Computed values

crystal  space group  system  theory  remark  result
ordered Y2Ga0.5Sc0.5N3  C2/m  -  PET-MAD-S 1.6 (machine-learned potential)  -  Voigt–Reuss–Hill shear modulus 88.58 GPa; E_Hill 224.2 GPa; Γ-point frequency of the computational cell's topmost phonon branch 595.0 cm^-1; polycrystalline Poisson's ratio ν (Hill average) 0.266; v_L (polycrystal) 6.973 km/s; polycrystalline transverse sound velocity 3.939 km/s
Sn3TeSe3 (001) surface  P2_1/m  slab thickness = 11.6 Å  DFT-PBEsol  doubtful  electronic DOS in a window of about ±0.2 eV centered on the Fermi energy 0.493 states/eV per atom